1. clean AlAs(110), band of the bend of AsH bonded to three Al (the lower in wavenumber of 2 such; one mode per cell) at the reacting site after the step AsH2C(CH3)3(g) → AsHC(CH3)3* + H* (at two bonded surface atoms (bare Al and bare As)), cell area 1.4 nm²: rev-vdW-DF2 (remark: the product may have lower forms) harmonic normal-mode frequency 513 cm^-1
2. beta-Ga2O3 [C2/m], C on O's site next to interstitial Ga, charge +1, at a 3-fold site of O and a 4-fold site of Ga, C1 but nearly Cs symmetry, local vibrational mode: the only one: HSE06 at r2SCAN's lattice (remark: its lab check passed, but had no case like this) mode frequency (harmonic) 932 cm^-1